Experiment gives NbN (ε, hexagonal, P63/mmc) a formation enthalpy of -236.6 kJ/mol. At the DFT (LDA) level, niobium(III) nitride (#186) shows a formation energy of -1.06 eV atom⁻¹.

According to DFT (LDA), Pb3S2Te (#139) (-1.5% [001] uniaxial strain, lateral dimensions fixed) has an energy relative to the unstrained structure of 3.100 meV per atom and a longitudinal stress in uniaxial tension (+) or compression (−) of -2.442 GPa.

According to revTPSS, CrO3V (#155) has a net magnetization of 0.00 μB per atom.

At the DFT (LDA) level, Co9Fe (#38) (at a pressure of 6 GPa) shows a net magnetization of 1.59 μB per atom.

At the rigid-ion Morse (force field) level, lithium metagermanate (#36) ((010) in-plane biaxial strain of +1%) (remark: without LO-TO splitting) shows a highest phonon wavenumber at q = 0 (without LO–TO splitting) of 910 cm⁻¹.

According to GFN1-xTB (tight binding), Ge2SiSn (#12) ((001) in-plane biaxial strain of +2%) has an energy relative to the unstrained structure of 6.716 meV per atom and a mean in-plane normal stress in the tension-positive convention of 2.047 GPa.

According to DFT-PBEsol, InCu3O2 (R-3m) (at 10 GPa) has a dilatation ΔV/V of -11.76 %.

According to DFT-r2SCAN, a sheet of Ge2Bi2S5 has an average nearest-neighbour interatomic distance of 2.719 Å, a vertical distance between the top and bottom atoms of 12.88 Å, an a of 3.937 Å and an average Bi-site bond length (6 nearest neighbors) of 2.847 Å.

According to PET-OMAD-S (machine-learned potential), Hg3S2Se2Zn (#139) has a V/N of 20.6 Å^3/atom.

At the DFT-PBE level, BaFSbZn (#129) shows a Hill shear modulus of 13.03 GPa, an E_Hill of 35.39 GPa, a second-order elastic constant C11 of 79.93 GPa, a second-order elastic constant C12 of 27.63 GPa, a second-order elastic constant C13 of 29.56 GPa and a second-order elastic constant C33 of 49.38 GPa.

At the DFT-r2SCAN level, AuBa2SbTe4 (#47) shows a V/N of 37.7 Å^3/atom.

At the DFT-PBEsol level, FeO6SSr2 (#225) shows a formation energy of -1.89 eV atom⁻¹.